Calculated properties

| crystal | symmetry | system | functional | D(E) averaged from about 0.4 eV below to about 0.4 eV above EF [states/eV per atom] |
|---|---|---|---|---|
| AuBa2 | I4/mmm, #139 | neutral Ba vacancy, 27-atom host supercell | HSE06 | 0.825 |